Q: What does r2SCAN+rVV10 give for a-Hf26Si7.3O66.7 (remark: a learned potential made the glass)?
A: The isochoric specific heat capacity from harmonic phonons at 500 K is 0.366 J/(g K) and the isochoric specific heat capacity from harmonic phonons at 600 K is 0.381 J/(g K).

Task: estimate the r2SCAN+rVV10 result for a-SiC1.857 (mass density 2.462 g cm⁻³) (remark: a learned potential made the glass).
Answer: isochoric specific heat capacity from harmonic phonons at 500 K 1.07 J/(g K) and isochoric specific heat capacity from harmonic phonons at 600 K 1.15 J/(g K)

Q: What does r2SCAN+rVV10 give for a-BCN:H (45 at.% B, 5 at.% C, 40 at.% N and 10 at.% H, mass density 2.497 g cm⁻³) (remark: a learned potential made the glass)?
A: The isochoric specific heat capacity from harmonic phonons at 500 K is 1.41 J/(g K) and the isochoric specific heat capacity from harmonic phonons at 600 K is 1.58 J/(g K).

Q: What does r2SCAN+rVV10 give for a-Si–Sr–B–O–N (27.1 at.% Si, 8.3 at.% Sr, 6.3 at.% B, 30.9 at.% O and 27.4 at.% N) (remark: a learned potential made the glass)?
A: The isochoric specific heat capacity from harmonic phonons at 500 K is 0.807 J/(g K) and the isochoric specific heat capacity from harmonic phonons at 600 K is 0.859 J/(g K).

Task: estimate the r2SCAN+rVV10 result for a-Hf–Nb–Ta–O (15.4 at.% Hf, 11.4 at.% Nb, 4 at.% Ta and 69.2 at.% O) (remark: a learned potential made the glass).
Answer: isochoric specific heat capacity from harmonic phonons at 500 K 0.392 J/(g K) and isochoric specific heat capacity from harmonic phonons at 600 K 0.406 J/(g K)

Q: What does r2SCAN+rVV10 give for a-GeAsTeSe (atomic ratio Ge:As:Te:Se = 28:29:23:20) (remark: a learned potential made the glass)?
A: The isochoric specific heat capacity from harmonic phonons at 100 K is 0.202 J/(g K), the isochoric specific heat capacity from harmonic phonons at 150 K is 0.240 J/(g K), the isochoric specific heat capacity from harmonic phonons at 200 K is 0.258 J/(g K), the isochoric specific heat capacity from harmonic phonons at 250 K is 0.267 J/(g K), the isochoric specific heat capacity from harmonic phonons at 300 K is 0.273 J/(g K) and the isochoric specific heat capacity from harmonic phonons at 400 K is 0.278 J/(g K).

Task: estimate the r2SCAN+rVV10 result for a-Ca–B–Si–O (15.6 at.% Ca, 15.2 at.% B, 10.3 at.% Si and 58.9 at.% O) (remark: a learned potential made the glass).
Answer: isochoric specific heat capacity from harmonic phonons at 500 K 0.982 J/(g K) and isochoric specific heat capacity from harmonic phonons at 600 K 1.04 J/(g K)

Q: What does r2SCAN+rVV10 give for amorphous Hf62Mg17Zr15Si6 oxynitride with 11% N (remark: a learned potential made the glass)?
A: The isochoric specific heat capacity from harmonic phonons at 500 K is 0.384 J/(g K) and the isochoric specific heat capacity from harmonic phonons at 600 K is 0.397 J/(g K).

Q: What does r2SCAN+rVV10 give for a-Al–Zr–Nb–O (24.9 at.% Al, 10 at.% Zr, 2.2 at.% Nb and 62.9 at.% O) (remark: a learned potential made the glass)?
A: The isochoric specific heat capacity from harmonic phonons at 100 K is 0.194 J/(g K), the isochoric specific heat capacity from harmonic phonons at 150 K is 0.329 J/(g K), the isochoric specific heat capacity from harmonic phonons at 200 K is 0.445 J/(g K), the isochoric specific heat capacity from harmonic phonons at 250 K is 0.538 J/(g K), the isochoric specific heat capacity from harmonic phonons at 300 K is 0.609 J/(g K) and the isochoric specific heat capacity from harmonic phonons at 400 K is 0.705 J/(g K).

Task: estimate the r2SCAN+rVV10 result for amorphous Si61B39 oxide (remark: a learned potential made the glass).
Answer: isochoric specific heat capacity from harmonic phonons at 500 K 1.04 J/(g K) and isochoric specific heat capacity from harmonic phonons at 600 K 1.12 J/(g K)

Q: What does r2SCAN+rVV10 give for a-Zr–Ti–Ta–O (21.2 at.% Zr, 7.2 at.% Ti, 4.2 at.% Ta and 67.4 at.% O) (remark: a learned potential made the glass)?
A: The isochoric specific heat capacity from harmonic phonons at 100 K is 0.172 J/(g K), the isochoric specific heat capacity from harmonic phonons at 150 K is 0.273 J/(g K), the isochoric specific heat capacity from harmonic phonons at 200 K is 0.353 J/(g K), the isochoric specific heat capacity from harmonic phonons at 250 K is 0.411 J/(g K), the isochoric specific heat capacity from harmonic phonons at 300 K is 0.454 J/(g K) and the isochoric specific heat capacity from harmonic phonons at 400 K is 0.509 J/(g K).

Q: What does r2SCAN+rVV10 give for a-GeTeS (atomic ratio Ge:Te:S = 32:20:48) (remark: a learned potential made the glass)?
A: The isochoric specific heat capacity from harmonic phonons at 100 K is 0.225 J/(g K), the isochoric specific heat capacity from harmonic phonons at 150 K is 0.284 J/(g K), the isochoric specific heat capacity from harmonic phonons at 200 K is 0.318 J/(g K), the isochoric specific heat capacity from harmonic phonons at 250 K is 0.340 J/(g K), the isochoric specific heat capacity from harmonic phonons at 300 K is 0.353 J/(g K) and the isochoric specific heat capacity from harmonic phonons at 400 K is 0.367 J/(g K).

Task: estimate the r2SCAN+rVV10 result for amorphous Si65Sr21Al14 oxynitride with 40% N (remark: a learned potential made the glass).
Answer: isochoric specific heat capacity from harmonic phonons at 500 K 0.789 J/(g K) and isochoric specific heat capacity from harmonic phonons at 600 K 0.836 J/(g K)

Task: estimate the r2SCAN+rVV10 result for a-C:H (80 at.% C and 20 at.% H, mass density 2.796 g cm⁻³) (remark: a learned potential made the glass; the glass is under strong stress).
Answer: isochoric specific heat capacity from harmonic phonons at 500 K 1.33 J/(g K) and isochoric specific heat capacity from harmonic phonons at 600 K 1.55 J/(g K)

Task: estimate the r2SCAN+rVV10 result for a-Si–B–Ca–O–N (33.5 at.% Si, 6 at.% B, 3.4 at.% Ca, 12.6 at.% O and 44.5 at.% N) (remark: a learned potential made the glass).
Answer: isochoric specific heat capacity from harmonic phonons at 100 K 0.187 J/(g K), isochoric specific heat capacity from harmonic phonons at 150 K 0.338 J/(g K), isochoric specific heat capacity from harmonic phonons at 200 K 0.477 J/(g K), isochoric specific heat capacity from harmonic phonons at 250 K 0.600 J/(g K), isochoric specific heat capacity from harmonic phonons at 300 K 0.705 J/(g K) and isochoric specific heat capacity from harmonic phonons at 400 K 0.865 J/(g K)

Task: estimate the r2SCAN+rVV10 result for amorphous C64Si36 at 2.043 g/cm³ (remark: a learned potential made the glass).
Answer: isochoric specific heat capacity from harmonic phonons at 100 K 0.216 J/(g K), isochoric specific heat capacity from harmonic phonons at 150 K 0.388 J/(g K), isochoric specific heat capacity from harmonic phonons at 200 K 0.544 J/(g K), isochoric specific heat capacity from harmonic phonons at 250 K 0.676 J/(g K), isochoric specific heat capacity from harmonic phonons at 300 K 0.785 J/(g K) and isochoric specific heat capacity from harmonic phonons at 400 K 0.949 J/(g K)

Q: What does r²SCAN give for FeCoSiP metallic glass (atomic ratio Fe:Co:Si:P = 34:28:14:24) (remark: a learned potential made the glass)?
A: The isochoric specific heat capacity from harmonic phonons at 500 K is 0.507 J/(g K) and the isochoric specific heat capacity from harmonic phonons at 600 K is 0.515 J/(g K).

Q: What does r²SCAN give for ZrCo metallic glass (atomic ratio Zr:Co = 81:19) (remark: a learned potential made the glass)?
A: The isochoric specific heat capacity from harmonic phonons at 100 K is 0.213 J/(g K), the isochoric specific heat capacity from harmonic phonons at 150 K is 0.252 J/(g K), the isochoric specific heat capacity from harmonic phonons at 200 K is 0.269 J/(g K), the isochoric specific heat capacity from harmonic phonons at 250 K is 0.277 J/(g K), the isochoric specific heat capacity from harmonic phonons at 300 K is 0.282 J/(g K) and the isochoric specific heat capacity from harmonic phonons at 400 K is 0.287 J/(g K).

Task: estimate the r2SCAN+rVV10 result for a-SiC0.351 (mass density 2.487 g cm⁻³) (remark: a learned potential made the glass).
Answer: isochoric specific heat capacity from harmonic phonons at 100 K 0.237 J/(g K), isochoric specific heat capacity from harmonic phonons at 150 K 0.411 J/(g K), isochoric specific heat capacity from harmonic phonons at 200 K 0.552 J/(g K), isochoric specific heat capacity from harmonic phonons at 250 K 0.659 J/(g K), isochoric specific heat capacity from harmonic phonons at 300 K 0.740 J/(g K) and isochoric specific heat capacity from harmonic phonons at 400 K 0.845 J/(g K)

Task: estimate the r2SCAN+rVV10 result for a-SiB:H (67 at.% Si, 21 at.% B and 12 at.% H, mass density 2.285 g cm⁻³) (remark: a learned potential made the glass).
Answer: isochoric specific heat capacity from harmonic phonons at 100 K 0.300 J/(g K), isochoric specific heat capacity from harmonic phonons at 150 K 0.479 J/(g K), isochoric specific heat capacity from harmonic phonons at 200 K 0.623 J/(g K), isochoric specific heat capacity from harmonic phonons at 250 K 0.731 J/(g K), isochoric specific heat capacity from harmonic phonons at 300 K 0.813 J/(g K) and isochoric specific heat capacity from harmonic phonons at 400 K 0.921 J/(g K)

Q: What does r2SCAN+rVV10 give for a-SbSe (atomic ratio Sb:Se = 43:57) (remark: a learned potential made the glass)?
A: The isochoric specific heat capacity from harmonic phonons at 500 K is 0.253 J/(g K) and the isochoric specific heat capacity from harmonic phonons at 600 K is 0.254 J/(g K).

Task: estimate the r2SCAN+rVV10 result for amorphous Si85P15 oxide (remark: a learned potential made the glass; the cells have voids).
Answer: isochoric specific heat capacity from harmonic phonons at 500 K 0.965 J/(g K) and isochoric specific heat capacity from harmonic phonons at 600 K 1.03 J/(g K)

Task: estimate the r2SCAN+rVV10 result for a-Zn–Ga–Mg–O (27.4 at.% Zn, 11.3 at.% Ga, 8.5 at.% Mg and 52.8 at.% O) (remark: a learned potential made the glass).
Answer: isochoric specific heat capacity from harmonic phonons at 100 K 0.237 J/(g K), isochoric specific heat capacity from harmonic phonons at 150 K 0.346 J/(g K), isochoric specific heat capacity from harmonic phonons at 200 K 0.430 J/(g K), isochoric specific heat capacity from harmonic phonons at 250 K 0.491 J/(g K), isochoric specific heat capacity from harmonic phonons at 300 K 0.536 J/(g K) and isochoric specific heat capacity from harmonic phonons at 400 K 0.591 J/(g K)

Q: What does r2SCAN+rVV10 give for a-GeSbSe (atomic ratio Ge:Sb:Se = 30:37:33) (remark: a learned potential made the glass)?
A: The isochoric specific heat capacity from harmonic phonons at 100 K is 0.198 J/(g K), the isochoric specific heat capacity from harmonic phonons at 150 K is 0.230 J/(g K), the isochoric specific heat capacity from harmonic phonons at 200 K is 0.245 J/(g K), the isochoric specific heat capacity from harmonic phonons at 250 K is 0.253 J/(g K), the isochoric specific heat capacity from harmonic phonons at 300 K is 0.258 J/(g K) and the isochoric specific heat capacity from harmonic phonons at 400 K is 0.262 J/(g K).

Task: estimate the r2SCAN+rVV10 result for amorphous Sb2S3 (remark: a learned potential made the glass).
Answer: isochoric specific heat capacity from harmonic phonons at 500 K 0.357 J/(g K) and isochoric specific heat capacity from harmonic phonons at 600 K 0.360 J/(g K)

Task: estimate the r2SCAN+rVV10 result for amorphous Ta52Bi35Ge13 oxide (remark: a learned potential made the glass).
Answer: isochoric specific heat capacity from harmonic phonons at 100 K 0.133 J/(g K), isochoric specific heat capacity from harmonic phonons at 150 K 0.187 J/(g K), isochoric specific heat capacity from harmonic phonons at 200 K 0.227 J/(g K), isochoric specific heat capacity from harmonic phonons at 250 K 0.257 J/(g K), isochoric specific heat capacity from harmonic phonons at 300 K 0.280 J/(g K) and isochoric specific heat capacity from harmonic phonons at 400 K 0.310 J/(g K)

Q: What does r²SCAN give for MoYZrAl metallic glass (atomic ratio Mo:Y:Zr:Al = 51:20:17:12) (remark: a learned potential made the glass)?
A: The isochoric specific heat capacity from harmonic phonons at 100 K is 0.193 J/(g K), the isochoric specific heat capacity from harmonic phonons at 150 K is 0.238 J/(g K), the isochoric specific heat capacity from harmonic phonons at 200 K is 0.259 J/(g K), the isochoric specific heat capacity from harmonic phonons at 250 K is 0.270 J/(g K), the isochoric specific heat capacity from harmonic phonons at 300 K is 0.276 J/(g K) and the isochoric specific heat capacity from harmonic phonons at 400 K is 0.283 J/(g K).

Task: estimate the r2SCAN+rVV10 result for a-Si–Al–O–N (24.9 at.% Si, 14.6 at.% Al, 38.1 at.% O and 22.4 at.% N) (remark: a learned potential made the glass).
Answer: isochoric specific heat capacity from harmonic phonons at 500 K 0.980 J/(g K) and isochoric specific heat capacity from harmonic phonons at 600 K 1.04 J/(g K)

Task: estimate the r2SCAN+rVV10 result for a-Si–Y–Al–O (19.2 at.% Si, 10.8 at.% Y, 6.1 at.% Al and 63.8 at.% O) (remark: a learned potential made the glass).
Answer: isochoric specific heat capacity from harmonic phonons at 100 K 0.228 J/(g K), isochoric specific heat capacity from harmonic phonons at 150 K 0.354 J/(g K), isochoric specific heat capacity from harmonic phonons at 200 K 0.457 J/(g K), isochoric specific heat capacity from harmonic phonons at 250 K 0.539 J/(g K), isochoric specific heat capacity from harmonic phonons at 300 K 0.606 J/(g K) and isochoric specific heat capacity from harmonic phonons at 400 K 0.702 J/(g K)

Q: What does r2SCAN+rVV10 give for a-Si–O–B–Ba–Na–K (21.79 at.% Si, 59.97 at.% O, 6.78 at.% B, 0.97 at.% Ba, 6.53 at.% Na and 3.96 at.% K) (remark: a learned potential made the glass)?
A: The isochoric specific heat capacity from harmonic phonons at 100 K is 0.326 J/(g K), the isochoric specific heat capacity from harmonic phonons at 150 K is 0.468 J/(g K), the isochoric specific heat capacity from harmonic phonons at 200 K is 0.581 J/(g K), the isochoric specific heat capacity from harmonic phonons at 250 K is 0.675 J/(g K), the isochoric specific heat capacity from harmonic phonons at 300 K is 0.753 J/(g K) and the isochoric specific heat capacity from harmonic phonons at 400 K is 0.872 J/(g K).

Task: estimate the r²SCAN result for a-ZrN (atomic ratio Zr:N = 65:35) (remark: a learned potential made the glass; some cells are partly ordered).
Answer: isochoric specific heat capacity from harmonic phonons at 500 K 0.365 J/(g K) and isochoric specific heat capacity from harmonic phonons at 600 K 0.372 J/(g K)

Task: estimate the r2SCAN+rVV10 result for amorphous C78H16Si6 at 2.163 g/cm³ (remark: a learned potential made the glass).
Answer: isochoric specific heat capacity from harmonic phonons at 500 K 1.32 J/(g K) and isochoric specific heat capacity from harmonic phonons at 600 K 1.49 J/(g K)